With PBEsol0, we obtain for GaN5Sc2Y2 (R-3m) (in the Sc2In2GaN5 lattice) a calculated VBM–CBM gap of 1.75 eV.

With v2-sregTM, we obtain for MoS2Te2Zr (P3m1) a N(E) within ~0.2 eV of E_F of 0.374 states/eV per atom.

With r2SCAN meta-GGA, we obtain for Al3GaIn3P7 (R3m) (under biaxial strain of -2% in the (0001) plane) an average electron effective mass of 0.35 m_e.

With r2SCAN meta-GGA, we obtain for Sc2InGaO6 (R-3) (R-3 order with 33% unlike pairs) an E − E(R-3 order, 67% unlike pairs) of -14.17 meV atom⁻¹.

Calculations on AgAuLa4Ni8Sb6 (I-42m) with BEEF-vdW (remark: doubtful: it includes the strain energy of another functional's geometry) yield a formation enthalpy of -0.63 eV per atom.

With r2SCAN meta-GGA, we obtain for Al3Ga2In2Sb7 (R3m) a formation enthalpy of -0.23 eV per atom.

Calculations on Ag2AuPdSn6 (P2) (uniaxial [100] strain of +0.8%) with r2SCAN meta-GGA yield a lattice parameter along the a axis of 6.009 Å, a b lattice parameter of 6.487 Å, a lattice parameter c of 6.659 Å, a ρ of 8.706 g/cm^3, a mean distance to the closest neighbouring atom of 2.775 Å and a d_min(Sn–first shell) of 2.727 Å.

With B1WC, we obtain for ordered GeSe0.5Te0.5 (Pmn2_1) (under biaxial strain of -1.2% in the (010) plane) a calculated smallest direct gap of 1.046 eV.

Calculations on Au4CuGa2Mn (P4/mmm) (in the MnRh4CuGa2 lattice) with SCAN yield a N(E) within ~0.2 eV of E_F of 0.293 states/eV per atom, a degree of spin polarisation around E_F of -18.75 % and a largest single-site spin moment (m_max) of 3.758 μB.

With r2SCAN meta-GGA, we obtain for GaNiPtRh (F-43m) (under biaxial strain of +0.75% in the (110) plane) a mean in-plane stress σ_∥ (positive = tensile) of 1.739 GPa.

With HSE06 hybrid DFT, we obtain for CaCu6GdLa (P6/mmm) (remark: doubtful: it includes the strain energy of another functional's geometry) a ΔE vs. P-6m2 order of 0.201 meV atom⁻¹.

With B1WC, we obtain for Be3MgSe4 (P-43m) (under biaxial strain of -3% in the (001) plane) a calculated smallest direct gap of 3.305 eV, an elastic strain energy of 12.53 meV atom⁻¹ and a mean in-plane stress σ_∥ (positive = tensile) of -3.601 GPa.